Formula & Space group & System & Functional & Remark & Result & measured \\
\hline
Al2In5P4Sb3 & Cm, #8 & In_Al× defect (next to 4 P), 42-atom cell, from the pure elements & rev-vdW-DF2 & doubtful: it includes the strain energy of another functional's geometry & formation energy 0.44 eV & - \\
Al3Cu3Pt4 & P3m1, #156 & - & PET-OMat-S (machine-learned potential) & - & formation energy -0.53 eV per atom & - \\
silicon dioxide (SiO2) & C2/m, #12 & H_O defect (site 4 of 8), 1 in 24 & HSE & - & lattice constant a 10.40 Å; lattice constant b 15.33 Å; lattice constant c 8.874 Å; mean distance from the doped site to its 2 nearest neighbours 1.747 Å; change in volume per atom 0.383 % & - \\
In4Mg7Sn & P-3m1, #164 & - & GGA-PBEsol & - & density of states within about 0.4 eV of the Fermi level 0.342 states/eV per atom & - \\
SeSi2 & Cmcm, #63 & 2D form, 3 layers & HSEsol & - & ionization potential 5.06 eV & - \\
Al3As2Sb & P6_3mc, #186 & V_Al× defect (next to 4 As), 48-atom cell & HSEsol & doubtful: the moment doesn't fit the electron count, so bands are partly filled on this k-mesh & calculated widest gap near the Fermi level 0.622 eV; calculated gap between filled and empty levels 0.000 eV; net spin moment of the cell 2 μB; largest spin moment on one atom 0.248 μB & - \\
NbNi4Rh2W & Cmmm, #65 & - & HSE & - & density of states within about 0.4 eV of the Fermi level 0.691 states/eV per atom; energy of mixing from WRhNi2 and NbRhNi2 in the P4/mmm structure 10.77 meV/atom & - \\
AgIn4 & I4/m, #87 & (110) surface, 9.8 Å film & HSE & - & calculated band gap 0.00 eV & - \\
FeInRh2 & Fm-3m, #225 & (110) surface, 6.5 Å film & GGA-PBEsol & - & work function 4.72 eV & - \\
AuKSe & Cmcm, #63 & (010) surface, 12.2 Å film & r²SCAN & - & surface energy 0.24 J/m² & - \\
CdIn4O8Zn & R3m, #160 & - & DSH & - & calculated widest gap near the Fermi level 3.119 eV; calculated gap between filled and empty levels 3.119 eV & - \\
C2MoTi & R-3m, #166 & - & HSE & - & calculated band gap 0.00 eV & - \\
GeS5Se5Sn4 & Cm, #8 & 2D form, 1 layer & HSE06+D3 & doubtful & ionization potential 6.81 eV & - \\
AsGa2In4Sb5 & P3m1, #156 & Pb_In defect (site 2 of 4), 1 in 12 & LDA & - & calculated gap between filled and empty levels 0.000 eV & - \\
BaVS3 & - & (110) film, about 11 Å thick, with O for the outermost S & HSE & doubtful & electron affinity 3.18 eV & - \\
Co3Pd2Ni3 & R3m & - & r2SCAN+rVV10 & doubtful: it includes the strain energy of another functional's geometry & formation energy 0.08 eV per atom & - \\
GeSiSn2 & P-6m2, #187 & V_Sn× defect (next to 3 Ge and 1 Sn), 32-atom cell & HISS & - & density of states within about 0.4 eV of the Fermi level 0.112 states/eV per atom & - \\
La2Ni3P4 & P-4m2 & neutral P vacancy (3-fold site), 36-atom cell & GAM & - & density of states within about 0.4 eV of the Fermi level 0.479 states/eV per atom & - \\
RuIr & P-6m2 & (11-20) surface, 6.8 Å film & r2SCAN+SOC & - & work function 4.65 eV & - \\
indium orthoniobate (InNbO4) & P2/c, #13 & Cd_Nb defect, 1 in 4 & GGA-PBEsol & - & net spin moment of the cell 3 μB; largest spin moment on one atom 0.492 μB & - \\
Bi2CuU & P4/nmm, #129 & - & GGA-PBEsol & not the ground state & lattice constant a 4.501 Å; lattice constant c 9.220 Å; density 12.79 g/cm³; mean distance to the nearest neighbour 2.949 Å; shortest distance between two atoms 2.762 Å & - \\
Rh2SrZn2 & I4/mmm, #139 & V_Rh× defect (4-fold site), 30-atom cell, from the pure elements & HSE & doubtful: it includes the strain energy of another functional's geometry & formation energy 0.62 eV & - \\
As2Ga5P3 & Imm2, #44 & (100) surface, 3.9 Å film & LDA+SOC & - & calculated smallest direct gap 1.753 eV & GaP0.6As0.4 (alloy, F-43m): smallest direct gap 2.16 eV (polycrystal, 1e+17 carriers per cm³, 300 K, electroreflectance) \\
Nb2Pt3 & C2/m, #12 & Au_Pt defect (next to 8 Nb and 4 Pt), 1 in 21 & r²SCAN & - & density of states within about 0.4 eV of the Fermi level 0.593 states/eV per atom & - \\